α-TiCl3 in R-3, sheet, 2 layers / r²SCAN+D3(BJ) / mean distance to the nearest neighbour: 2.417 Å / height between the outermost atoms: 8.630 Å / mean spacing of the layers: 5.851 Å
zinc-blende AlAs in F-43m / GW (G0W0 from PBE) / calculated band gap: 1.94 eV; vs measured: band gap = 2.2 eV (298 K)
CdZnO₂ in Pmc2₁ / DFT (PBE) / formation energy: -1.21 eV per atom
Nb3Al5 in Pmmm, neutral Al vacancy (site 2 of 4), 32-atom cell / RPBE / density of states within about 0.4 eV of the Fermi level: 0.493 states/eV per atom
CSi3 in R3m / MACE-MPA-0 (machine-learned potential) / volume: 14.7 Å³ per atom
AlB₂N₂P in Imm2, (100) surface, 6.4 Å film / PBE+D3 / work function: 4.29 eV
IrAuAg2 in Pmm2, neutral Ir-on-Au antisite, 32-atom cell, from the pure elements / DFT-LDA (remark: doubtful: it includes the strain energy of another functional's geometry) / formation energy: 0.58 eV
Fe₆SSe₅ in Pm, 2D form, 1 layer / DFT-LDA (remark: doubtful) / density of states within about 0.2 eV of the Fermi level: 0.697 states/eV per atom